DFT results

When ZrCo₂Ge₂ in I4/mmm (biaxially strained by +0.8% in the (110) plane) is calculated with PET-OMat-S (machine-learned potential) (remark: without LO-TO splitting), the highest-frequency Γ mode without LO–TO splitting is 321 cm⁻¹.

When SnGe₃Se₂Te₂ in Cm is calculated with DFT-r2SCAN (remark: doubtful), the electron effective mass m* is 0.22 m₀.

When Ta₃HfCN₃ in Pm3̄m is calculated with DFT-PBEsol, the E_form is -1.2 eV atom⁻¹.

We ran TASK on GaPt₂Zr₂Sb in I4̄2d (at 2 gigapascals) and found that its theoretical direct band gap is 1.406 eV.

When RhCu in P4mm is calculated with DFT-PBEsol, the basal-plane ρλ is 6.567 10⁻¹⁶ Ω m², the (ρλ)_c is 11.26 10⁻¹⁶ Ω m², the Poisson's ratio (Voigt–Reuss–Hill average) is 0.330, the polycrystalline longitudinal elastic wave velocity vl is 5.474 km s⁻¹, the S-wave velocity of the polycrystalline material is 2.757 km s⁻¹ and the Debye temperature from elastic wave velocities is 396.0 K.

When AlCdSiN₃ in P2₁ is calculated with PET-MAD-S 1.6 (machine-learned potential), the cell volume per atom is 11 A^3/atom.

When Ni₅CuLi₂ in I4/mmm is calculated with DFT-HSE06, the magnetic moment is 0.5 μ_B/atom.

We ran DFT-HSE06 on PdNi2In in P4/mmm (remark: doubtful: it relaxed to a cell whose proportions differ from the given one's by over 8%) and found that its lowest optical phonon frequency at Γ (imaginary shown as negative) is 106.6 cm⁻¹.

We ran BEEF-vdW on WAg₂Se₄ in I4̄2m (remark: doubtful: it relaxed to a cell whose proportions differ from the given one's by over 8%) and found that its cell volume per atom is 31 A^3/atom.

We ran DFT-PBEsol on CaHN in I4mm (fixed SrHN cell) (remark: without LO-TO splitting) and found that its highest-frequency Γ mode without LO–TO splitting is 3198 cm⁻¹.

We ran PBEsol0+SOC on M-fergusonite NbLuO₄ (biaxially strained by +1% in the (001) plane) and found that its theoretical direct band gap is 6.154 eV, its strain energy Es is 1.743 meV per atom and its average in-plane stress (σxx + σyy)/2 (tensile > 0) is 2.364 GPa.

We ran DFT-r2SCAN on InAg₆ in C2/m (fixed Ag₆Al cell) (remark: without LO-TO splitting) and found that its highest-frequency Γ mode without LO–TO splitting is 168 cm⁻¹.